- CoI3 (space group C2/m), +1.6% uniaxial strain along [010]: LDA volume 27.6 Å³ per atom
- Cu6AlGe (space group P4/mmm): r2SCAN density 8.187 g/cm³, mean distance to the nearest neighbour 2.578 Å, lattice constant a 3.646 Å, lattice constant c 7.335 Å, mean distance from the Al site to its 12 nearest neighbours 2.580 Å
- Mg2ScIn3 (space group Cmmm): PBEsol density 5.608 g/cm³, mean distance to the nearest neighbour 3.095 Å, lattice constant a 4.455 Å, lattice constant b 13.55 Å, lattice constant c 4.297 Å, mean distance from the Sc site to its 12 nearest neighbours 3.131 Å
- YbPd2 (space group Fd-3m): PBEsol (remark: doubtful: two programs disagree under PBEsol) density of states within about 0.2 eV of the Fermi level 0.637 states/eV per atom
- Hf5In (space group Cmmm): MACE-MPA-0 (machine-learned potential) lowest optical phonon at the zone centre (negative if imaginary) 75.85 cm⁻¹
- NiAg2CuO4 (space group P2/m): PET-OMat-S (machine-learned potential) volume 12.1 Å³ per atom
- In3GaAs3Sb (space group Amm2): MACE-MPA-0 (machine-learned potential) volume 29.7 Å³ per atom
- Cs3K2AgSb2 (space group R-3m), -1.2% biaxial strain in the (10-10) plane: PBEsol mean electron mass 0.19 electron masses
- HfZr2S2Te4 (space group Cm), (001)-plane biaxial strain: +2.4%: r²SCAN+D3(BJ) volume 29.5 Å³ per atom
- C7H8N4S (space group P2_1): RS-DDH calculated smallest direct gap 5.161 eV
- HfTi3SiC2 (space group Cmcm): MACE-MPA-0 (machine-learned potential) shear modulus (Hill average) 96.37 GPa, Young's modulus (Hill average) 246.7 GPa, Poisson's ratio (Hill average) 0.280, longitudinal speed of sound in a polycrystal 6.889 km/s, transverse speed of sound in a polycrystal 3.809 km/s, elastic Debye temperature 532.5 K
- TaPt4S6Se4 (space group P3m1): vdW-DF-cx calculated band gap 0.00 eV
- SrTaNO2 (space group Pmc2_1), ε_[010] = -1%, uniaxial: WC hole mass (harmonic mean over directions) 0.738 m_e
- TaWNb2Si4Sb4 (space group I4mm): PBEsol energy of formation -0.36 eV per atom
- Pb2BiNbO6 (space group C2/m): r2SCAN bulk modulus 122 GPa
- LaAlTeSe (space group Pm), ε_[010] = -1.5%, uniaxial: r2SCAN volume 27.4 Å³ per atom
- C5H8BrIN2OTe (space group P-1): SevenNet-l3i5+D3(BJ) (machine-learned potential) lowest optical phonon at the zone centre (negative if imaginary) 35.27 cm⁻¹
- ZnIn8 (space group I4/mmm): r2SCAN volume 25.0 Å³ per atom
- Ti2ZrMoTe8 (space group P2/m): r²SCAN+rVV10 (remark: doubtful) bulk modulus 31 GPa
- Zn6CTeCl6 (space group P4/mmm): r2SCAN volume 19.3 Å³ per atom
- Sc4C3 (space group I-43d), (001)-plane biaxial strain: +1.5%: M06-HF calculated band gap 5.21 eV
- Ge3Si3N8 (space group C2): HSE06 density 4.764 g/cm³, mean distance to the nearest neighbour 1.757 Å, lattice constant a 9.333 Å, lattice constant b 6.615 Å, lattice constant c 6.555 Å, β of the conventional cell 134.5 °
- chalcopyrite magnesium silicon arsenide, (100)-plane biaxial strain: -4.5%: HLE17 median energy of the optical transitions 4.793 eV
- Pd4CuNiIn6 (space group I4/mmm): PBEsol energy of formation -0.36 eV per atom
- Sc2Sb4O8BrCl (space group I4/mmm): evGW@r²SCAN calculated smallest direct gap 2.744 eV
- K2RbAsF6 (space group Fm-3m): r2SCAN onset of strong absorption (10 per μm) 4.634 eV, reflectance at 589 nm 4.674 %, refractive index at 589 nm 1.552, extinction coefficient at 589 nm 0.000, refractive index at 193 nm 1.233, extinction coefficient at 193 nm 0.049
- CdZn4S2Se3 (space group R3m): PET-OMat-S (machine-learned potential) energy of formation -0.71 eV per atom
- Y2Mn3CoPb4 (space group P-4m2): PBEsol (remark: not the ground state) largest spin moment on one atom 3.255 μB
- C22H12S4 (space group P-1), at 1 gigapascals: LDA (remark: doubtful) mean electron mass 3.50 electron masses
- CIN (space group R3m), at 4 GPa: LDA mean electron mass 0.50 electron masses
- MgSc2SiN4 (space group I-42m): r2SCAN hole mass (harmonic mean over directions) 2.820 m_e, shear modulus (Hill average) 58.76 GPa, Young's modulus (Hill average) 157.0 GPa, elastic constant C11 216.9 GPa, elastic constant C12 123.9 GPa
- TiCu6Al (space group Pmm2): HSE06 density of states within about 0.2 eV of the Fermi level 0.231 states/eV per atom